Simulation summary

PBEsol on HSE06 geometries gives Co_Ti in tetragonal strontium titanate (I4/mcm) (charge +1, spin 1, about C1 symmetry, nucleus: Co with 6 O at 1.75 to 1.99 Å, part of the defect and with the most spin) (remark: transition-metal guests' couplings missed their lab check; a lower, rearranged state exists; some of the distortion may be the host's own; the orbital term is left out, and may be large) an isotropic hyperfine coupling constant of ⁵⁹Co of -87.5 MHz and a ⁵⁹Co anisotropic HFCC T (A_∥ = a_iso + 2T) of 60.0 MHz.